Computed values

compound & system & functional & remark & result \\
\hline
HfO₂ (polar orthorhombic, Pca2_1) co-doped with La on 12.5% and Si on 6.25% of cation sites, with charge-compensating vacancies on 3.12% of the O sublattice & stress-free, Hf₂₆La₄Si₂O₆₂ SQS supercell, one configuration & r²SCAN+rVV10 & - & effective coordination number of La 6.8; mean bond length of La 2.413 Å; effective coordination number of Hf 6.3; mean bond length of Hf 2.118 Å; effective coordination number of Si 4.4; mean bond length of Si 1.704 Å \\
perovskite BaTiO₃:Zn,La (1 Zn_Ti + 2 La_Ba per 8 f.u.) & lowest in energy of the arrangements tried, relaxed to σij = 0, Cm space group & r²SCAN+rVV10 & not checked against measurements & effective coordination number of La 10.8; largest displacement of La from its ideal site 0.24 Å; mean bond length of Ti 1.950 Å; shortest bond of Ti 1.853 Å; effective coordination number of Ti 5.5; largest displacement of Ti from its ideal site 0.19 Å \\
perovskite BaTiO₃:La,Ga (4 La_Ba + 4 Ga_Ti per 8 f.u.) & one SQS, stress-free, space group Cc & r²SCAN+rVV10 & not checked against measurements & effective coordination number of La 11.1; largest displacement of La from its ideal site 0.11 Å; mean bond length of Ti 1.954 Å; shortest bond of Ti 1.913 Å; effective coordination number of Ti 5.9; largest displacement of Ti from its ideal site 0.06 Å \\